Compound  Case  Method  Remark  Binding energy (positive if bound) relative to 3 separate atoms of interstitial H 5.1 Å into the GaN (Fermi level at the VBM of GaN) [eV]  Binding energy (positive if bound) relative to 3 separate atoms of interstitial H 5.1 Å into the GaN (Fermi level at mid-gap of GaN) [eV]
V_GaH_3 complex near the Al2O3/GaN(0001) interface  Ga-face GaN(0001)/Al2O3, interface no. 1, 3.4 Å on the GaN side  hybrid DFT (HSE06)  one site in one model; the defect moves or rebonds away from this site; includes a wider rearrangement of the stack; not checked against measurements  0.07  8.85